First-principles data

Compound, Case, Functional, Remark, Activation barrier (from the adsorbed state) [eV], Transition-state energy (relative to the separated reactants) [eV], Reverse barrier [eV], Overall barrier (largest rise from any state to a later one) [eV]
otherwise H-covered Ge(001)-2×1, "reaction Si2Cl6(g) → Si2Cl5* + Cl* (dissociative adsorption) at the two atoms of one dimer (bare Ge and bare Ge), 2.56 nm² cell", RPBE//r2SCAN+rVV10, r2SCAN+rVV10 missed its lab check on barriers; a barrierless path may exist, 0.45, 0.90, 1.45, 0.90